Calculated properties

Formula  Space group  System  Theory  Remark  Result
pyrite-type ZnSe2  -  electrons as charge carriers  r2SCAN + spin-orbit coupling  The undoped crystal's own electrons and holes change the coefficient by 10 μV/K or more up to 10¹⁸ per cm³ at 900 K, and the second set's often at heavier doping and lower temperature too. Those values hang on the gap, and on giving electrons and holes the same relaxation time. r2SCAN usually makes a gap too narrow. HSE06 gives these bands a gap of 1.64 eV  (S²σ/τ)_max at T = 300 K 21 ×10¹⁰ W/(m K² s); (S²σ/τ)_max at T = 600 K 48 ×10¹⁰ W/(m K² s); (S²σ/τ)_max at T = 900 K 65 ×10¹⁰ W/(m K² s)
ZrAl3-type Pd3In  I4/mmm  holes  r2SCAN + spin-orbit coupling  The undoped crystal's own electrons and holes change the coefficient by 10 μV/K or more up to 10²¹ per cm³ at 300 K, up to 10²¹ at 600 K and up to 10²¹ at 900 K, and the second set's often at heavier doping and lower temperature too. Those values, of which some even have their sign reversed, hang on the overlap, and on giving electrons and holes the same relaxation time  (S²σ/τ)_max at T = 300 K 0.47 ×10¹⁰ W/(m K² s); (S²σ/τ)_max at T = 600 K 0.0018 ×10¹⁰ W/(m K² s)